Simulation summary

HSE06 gives Ni$_{2}$ScZn in P4/mmm (constrained to the TiNi$_{2}$Zn lattice) a density of states within about 0.2 eV of the Fermi energy of 0.346 states/eV per atom, a mean magnitude of the group velocity on the Fermi surface of 5.777 10⁵ m/s, a G$_{VRH}$ of 52.44 GPa, a Hill-averaged Young's modulus of 143.4 GPa, a c$_{11}$ of 208.3 GPa and a c$_{12}$ of 166.2 GPa.